{"formula": "Sc3Au2In", "sg": "P4/mmm", "xc": "r2SCAN meta-GGA", "number of electrons in occupied 5p states per In atom": 2.6, "occupied In 5p band center relative to the Fermi level [eV]": -2.62}
{"formula": "lithium potassium sulfate (KLiSO4)", "sg": "Pna21", "xc": "r2SCAN shifted to the HSE06 gap", "long-wavelength refractive index": 1.51, "ion-clamped dielectric constant": 2.28, "n at 589 nm": 1.52, "long-wavelength refractive-index anisotropy": 0.004, "birefringence at 589 nm": 0.004, "Abbe number": 86, "lab value": "KLiSO4 (II, P63): size of the birefringence = 0.0006 (at 546.1 nm); KLiSO4 (hexagonal, P63): refractive index = 1.4717 (at 589 nm, along c)"}
{"formula": "Zn3(PO4)2", "sg": "P21/c", "xc": "r2SCAN meta-GGA", "electron DOS mass mde [m_0]": 0.42, "CB effective density of states at room temperature [cm⁻³]": 6.9e+18, "splitting between the lowest and second-lowest conduction bands [eV]": 2.01, "effective mass of holes [m_0]": 1.6, "effective hole mass for density of states calculations [m_0]": 1.7, "effective density of states at the valence band edge at room temperature [cm⁻³]": 5.5e+19}
{"formula": "V2RhIr5", "sg": "Amm2", "xc": "r2SCAN meta-GGA", "Bader volume averaged over V sites [Å^3]": 8.5, "Bader volume averaged over Rh sites [Å^3]": 13.9, "Bader volume averaged over Ir sites [Å^3]": 15.8}
{"formula": "Ca2LaGa4", "sg": "Immm", "xc": "r2SCAN meta-GGA", "44 component of the elastic stiffness tensor in Voigt notation [GPa]": 34.1, "55 component of the elastic stiffness tensor in Voigt notation [GPa]": 41.3, "66 component of the elastic stiffness tensor in Voigt notation [GPa]": 44.8}
{"formula": "ScSeI", "sg": "Pmmn", "xc": "r2SCAN+rVV10", "ΔEf [eV per atom]": -1.74}
{"formula": "CoGaCrO4", "sg": "P4122", "xc": "r2SCAN+U", "slope of Eg versus pressure [meV/GPa]": -0.2, "theoretical bandgap volume deformation potential αV [eV]": 0.03, "theoretical direct band gap deformation potential ∂Eg,dir/∂ln V [eV]": 0.68, "d ln μ/d ln V of the magnetic moment μ": 0.19, "inverse volume compressibility [GPa]": 195}
{"formula": "rocksalt scandium monoselenide", "xc": "r2SCAN meta-GGA", "3d-projected local density of states at the Fermi level per eV per scandium atom": 1.05, "4p-projected local density of states at the Fermi level per eV per selenium atom": 0.067}